DFT results

compound; symmetry; case; theory; remark; computed lowest direct band-gap energy E_dir [eV]
As5 B6 Sb1; Pm; under biaxial strain of -1% in the (100) plane; DFT (PBEsol); -; 0.978
ordered Cd0.5Zn0.5S0.75Te0.25; R3m; -; hybrid DFT (HSE06); -; 0.529
N4 Ti3; Pnma; -; DFT (LDA); doubtful: the gap is so narrow that the bands may be crossed or inverted; 0.047
ZrPd2O6; P-31m; -; r2SCAN0; -; 3.917